Computed values

When PbSe2Sn3Te2 (Fmm2, no. 42) is calculated with PET-OMat-S (machine-learned potential), the highest zone-center phonon frequency of the computed cell is 114.2 1/cm and the E_mix (ref. Pb2SeTe and Sn2SeTe, both Pmm2) is 4.640 meV per atom. When Au3BiSbSn (Cmcm, no. 63) is calculated with PET-OMAD-S (machine-learned potential), the highest zone-center phonon frequency of the computed cell is 123.9 1/cm. We ran SevenNet-l3i5 (machine-learned potential) on AgAu2In16Ni5 (I222, no. 23) and found that its highest zone-center phonon frequency of the computed cell is 167.4 1/cm and its E_mix (ref. Ag3AuIn8 and Ni3AuIn8, both Ibam) is 5.927 meV per atom. We ran MACE-MPA-0 (machine-learned potential) on Pd5AuInSb (Amm2) and found that its highest zone-center phonon frequency of the computed cell is 165.8 1/cm and its E_mix (ref. Pd6InSb and Au6InSb, both P-6m2) is -20.37 meV per atom. We ran LDA on H6KMnNa (F-43m, no. 216) and found that its highest zone-center phonon frequency of the computed cell is 1742 1/cm and its largest local magnetic moment (spin contribution) is 2.942 μB. We ran PBEsol on O6Pb2SnTi (P4/mmm, no. 123) and found that its highest zone-center phonon frequency of the computed cell is 773.8 1/cm. When F5K2MoO (I4mm, no. 107) is calculated with PET-OMat-S (machine-learned potential), the highest zone-center phonon frequency of the computed cell is 851.6 1/cm. We ran PBEsol on CsO4Rb2Tc (I-42m, no. 121) and found that its highest zone-center phonon frequency of the computed cell is 783.6 1/cm. When Ti3Cu2AgAl9 (R3) is calculated with EAM (force field), the highest zone-center phonon frequency of the computed cell is 292.5 1/cm and the E_mix (ref. TiCuAl3 and TiAgAl3, both P3m1) is 6.769 meV per atom. We ran PET-OMAD-S (machine-learned potential) on ordered Cs0.5Rb1.5GeCl3Br (Amm2, no. 38) and found that its highest zone-center phonon frequency of the computed cell is 251.1 1/cm and its E_mix (ref. Cs2GeCl3Br and Rb2GeCl3Br, both I4mm) is 0.096 meV per atom. When ordered Y2NiAl0.25Ga0.75 (I4/mmm, no. 139) is calculated with SevenNet-l3i5 (machine-learned potential), the highest zone-center phonon frequency of the computed cell is 242.6 1/cm and the E_mix (ref. Y2NiGa and Y2NiAl, both P4/mmm) is -0.988 meV per atom. When ordered Cs0.5K1.5In3 (I4mm, no. 107) is calculated with PBEsol, the highest zone-center phonon frequency of the computed cell is 213.3 1/cm. When rock-salt SSr (Fm-3m, no. 225) is calculated with PBEsol, the highest zone-center phonon frequency of the computed cell is 217.7 1/cm. When MgOSn2Sr5 (Cm, no. 8) is calculated with SevenNet-l3i5 (machine-learned potential), the highest zone-center phonon frequency of the computed cell is 379.6 1/cm and the E_mix (ref. Sr6Sn2O and Mg6Sn2O, both P-3m1) is -30.95 meV per atom. When ordered Ba0.5Sr0.5ZrO3 (Imm2, no. 44) is calculated with PBEsol, the highest zone-center phonon frequency of the computed cell is 784.3 1/cm and the E_mix (ref. SrZrO3 and BaZrO3, both Imma) is 7.715 meV per atom. We ran PET-OMat-S (machine-learned potential) on SrCaCo4N4 (I422) and found that its highest zone-center phonon frequency of the computed cell is 937.9 1/cm. We ran MACE-MPA-0 (machine-learned potential) on Mg3SiS (Imma) and found that its highest zone-center phonon frequency of the computed cell is 335.1 1/cm. When O6ScSr2Ti (Fm-3m, no. 225) is calculated with HSE06, the highest zone-center phonon frequency of the computed cell is 811.4 1/cm, the Hill-averaged Poisson ratio is 0.264, the polycrystalline P-wave velocity is 7.674 km/s, the isotropic aggregate V_S is 4.343 km/s and the θ_D from elastic constants is 615.4 K. We ran SevenNet-0 (machine-learned potential) on CHf2O2Zr4 (C2/m, no. 12) and found that its highest zone-center phonon frequency of the computed cell is 549.0 1/cm and its E_mix (ref. Zr6CO2 and Hf6CO2, both P-31m) is -20.05 meV per atom. When Ba3OSi (I4/mcm, no. 140) is calculated with MACE-MPA-0 (machine-learned potential), the highest zone-center phonon frequency of the computed cell is 269.7 1/cm. We ran PET-OMAD-S (machine-learned potential) on Sr2Ag2TeSBr2 (Imma) and found that its highest zone-center phonon frequency of the computed cell is 208.0 1/cm. We ran HSE06 on Ge2Hf2V (P4/mbm, no. 127) and found that its highest zone-center phonon frequency of the computed cell is 294.9 1/cm. When Ni2Pd2Cu (Cmcm) is calculated with r2SCAN (remark: doubtful: a reported test of magnetic order or of stability may not show what is said of it), the highest zone-center phonon frequency of the computed cell is 244.9 1/cm. We ran MEAM (force field) on MnNiFe6Co6 (Amm2) and found that its highest zone-center phonon frequency of the computed cell is 317.5 1/cm and its E_mix (ref. MnFe3Co3 and NiFe3Co3, both Fmm2) is -12.49 meV per atom.